crystal  system  method  remark  result
aqueous reaction GeF3-OSi(OH)3 + HCl (Ge–O cleavage, Ge silicate cluster model)  3 extra explicit H2O, [preassociated etchant] = 1 M, associative mechanism  PBE0-D3(BJ)/SMD//B3LYP-D4  this method missed its lab check; no saddle was found, so a constrained structure stands in for it  Gibbs free energy change at 25 °C from the separated reactants to transition state 1 (Ge-Cl bond-forming step) 16.8 kJ mol⁻¹
Si(OH)F2-OSi(OH)3 + OH⁻ + N(CH3)4⁺ reaction (aqueous, Si-O cleavage, SiO2 cluster model)  3 extra explicit H2O, [preassociated etchant] = 1 M, associative mechanism  r²SCAN-D4/SMD//B3LYP-D4  this method missed its lab check; in ωB97M-V/SMD it lies below a neighboring minimum, so is no barrier from that side  Gibbs free energy change at 25 °C from the separated reactants to transition state 1 (Si-O bond-forming step) -22.1 kJ mol⁻¹
aqueous H2O2 oxidation, with HF participating, of the Ge–Si bond in a cluster mimicking SiGe (GeH3-SiH3)  +3 explicit H2O, [preassociated etchant] = 1 M, stepwise oxidation  LC-ωPBE-D3(BJ)/SMD//B3LYP-D4  this method missed its lab check; no saddle was found, so a constrained structure stands in for it; in ωB97M-V/SMD it lies below a neighboring minimum, so is no barrier from that side  Gibbs free energy change at 25 °C from the separated reactants to transition state 1 (Si-O bond-forming step) 112.5 kJ mol⁻¹
aqueous-phase oxidation of SiHF-Si at its Si-Si bond (edge site, H-passivated Si10 cluster, (100) model) by H2O2 with F⁻  +3 explicit H2O, [preassociated etchant] = 1 M, stepwise oxidation  ωB97M-V/SMD//B3LYP-D4  this method missed its lab check; no saddle was found, so a constrained structure stands in for it  Gibbs free energy change at 25 °C from the separated reactants to transition state 1 (Si-O bond-forming step) 32.4 kJ mol⁻¹
GeF3-NHGe(OH)3 + H2O reaction (aq, Ge–N cleavage, cluster model of oxidized Ge nitride surface)  +3 explicit H2O, pure H2O, associative  ωB97M-V/SMD//B3LYP-D4  this method missed its lab check; no saddle was found, so a constrained structure stands in for it  Gibbs free energy change at 25 °C from the separated reactants to transition state 1 (Ge-O bond-forming step) 16.5 kJ mol⁻¹
Si-C scission of SiF3-CF3 by F⁻ in water, modelling a low-k film before or after plasma exposure  with 3 extra explicit water molecules and 1 M etchant, via an associative route  ωB97M-V/SMD//B3LYP-D4  this method missed its lab check; no saddle was found, so a constrained structure stands in for it  Gibbs free energy change at 25 °C from the separated reactants to transition state 1 (Si-F bond-forming step) 31.1 kJ mol⁻¹
the aqueous oxidation of the Si-H bond of Si(SiH3)2F-H (a cluster model of silicon) by H2O2 with HCl  3 further explicit waters, etchant at 1 mol/L, its parts already together, multistep oxidation  ωB97M-V/SMD//B3LYP-D4  this method missed its lab check; in ωB97M-V/SMD it lies below a neighboring minimum, so is no barrier from that side  ΔG‡(TS1) vs. separated reactants (Si–O formation + H transfer, 25 °C) 60.2 kJ mol⁻¹
OH⁻-induced Si–Si cleavage of Si(SiH3)F2-SiH3 in water (cluster model for Si)  +1 explicit H2O, [etchant] = 1 M, associative route  r²SCAN-D4/SMD//B3LYP-D4  this method missed its lab check; no saddle was found, so a constrained structure stands in for it; in ωB97M-V/SMD it lies below a neighboring minimum, so is no barrier from that side; with so few waters the separated reactants lie too high, so the etchant seems too reactive  ΔG‡(TS1) vs. separated reactants (Si–O formation + H transfer, 25 °C) 25.2 kJ mol⁻¹